Computed values

CdTe (cadmium telluride) (Pnma), (001)-oriented surface, 15.3 Å film | DFT (PBEsol) | E_vac − E_CBM: 4.27 eV; vs experiment: CdTe (zinc blende, F-43m): electron affinity 4.28 eV (300 K)
Mg₂ZnN₂ (I4/mmm), (110)-oriented surface, 13.3 Å film | DFT (PBEsol) | E_vac − E_CBM: 3.56 eV
CsAgCdTe₂ (I4̄m2), (100)-oriented surface, 6.8 Å film | r2SCAN meta-GGA | E_vac − E_CBM: 3.28 eV
ordered Mg₀.₅Zn₀.₅S (P3m1), (112̄0)-oriented surface, 7.8 Å film | DFT (PBEsol) | E_vac − E_CBM: 3.34 eV
SrSeO₃ (strontium selenite) (P2₁/m), (001)-oriented surface, 18.7 Å film | DFT (PBEsol) | E_vac − E_CBM: 2.05 eV
ThZrTiO₆ (Cm), (010)-oriented surface, 3.9 Å film | r²SCAN+rVV10 | E_vac − E_CBM: 2.74 eV
TiGeO₄ (I4̄m2), (100)-oriented surface, 7.4 Å film | DFT-LDA | E_vac − E_CBM: 4.67 eV
CdGeN₂ (cadmium germanium nitride) (I4̄2d), (110)-oriented surface, 5.2 Å film | HSE06 hybrid DFT | E_vac − E_CBM: 3.97 eV
ordered GeS₀.₅Te₀.₅ (P2₁/m), (110)-oriented surface, 13.1 Å film | HSE06 hybrid DFT | E_vac − E_CBM: 3.96 eV
RbScHgBr6 (P312), (11-20) surface, 3.5 Å film | DFT (PBEsol) | E_vac − E_CBM: 3.65 eV
Ca2CdSbBi (Cmc21), (100) surface, 7.0 Å film | HISS | E_vac − E_CBM: 3.76 eV
LuInO₃ (Pnma), (001)-oriented surface, 10.8 Å film | r2SCAN meta-GGA | E_vac − E_CBM: 3.87 eV
Zn₂GeTe₄ (I4̄2m), (101)-oriented surface, 10.6 Å film | WC | E_vac − E_CBM: 4.02 eV
InGa₅Te₃Se₃ (Cm), freestanding sheet, 1 layer | DFT-LDA (remark: doubtful) | E_vac − E_CBM: 3.65 eV
ordered Sc₀.₆Ga₀.₄N (Immm), (010)-oriented surface, 8.9 Å film | HSE06 hybrid DFT | E_vac − E_CBM: 2.58 eV
SrCaCu2As2 (P-3m1), (11-20) surface, 4.2 Å film | r2SCAN meta-GGA | E_vac − E_CBM: 2.68 eV
InAl3P2As2 (R3m), (11-20) surface, 10.0 Å film | HSE12+SOC | E_vac − E_CBM: 4.21 eV
Cs2Se (Fdd2), (010) surface, 4.8 Å film | DFT-LDA | E_vac − E_CBM: 1.38 eV
ZnAlPS, (11-20) film, about 13 Å thick (on the ordered crystal's own axes) | HSE06 hybrid DFT | E_vac − E_CBM: 3.82 eV
Mo₂N₃ (Cm), (010)-oriented surface, 8.5 Å film | HISS | E_vac − E_CBM: 4.14 eV
Ba₂In₂O₅ (barium indate) (C2/m), (001)-oriented surface, 17.8 Å film | optB86b-vdW | E_vac − E_CBM: 3.87 eV
CoAsO4 (C2/m), sheet, 2 layers | rVV10 | E_vac − E_CBM: 6.16 eV
MgCuP (P-62m), (10-10) surface, 21.7 Å film | HSE06 hybrid DFT | E_vac − E_CBM: 2.71 eV
MgZrN₂ (I4₁/amd), (101)-oriented surface, 12.0 Å film | TM | E_vac − E_CBM: 2.95 eV